| formula | system | functional | remark | vacuum level shift relative to the unmodified surface, referenced to the electrostatic potential deep in the slab [eV] |
|---|---|---|---|---|
| OH-covered am-Al2O3 in a rearranged geometry, with 3.6 × 10¹⁴ OH/cm² replaced by Cl | 1.11 nm² cell | rev-vdW-DF2//r²SCAN+rVV10 | a rebuilt layer, which a real surface needn't reach; one patch of a glass that a learned potential made | 2.25 |